Q: What does LDA give for Ga$_5$Al$_3$N$_3$Sb$_4$As (#156) (remark: doubtful: the cell and its end members may not have kept one structure)?
A: The mixing energy relative to Ga$_5$Al$_3$N$_3$As$_5$ and Ga$_5$Al$_3$N$_3$Sb$_5$ in the P3m1 structure is 10.70 meV/atom.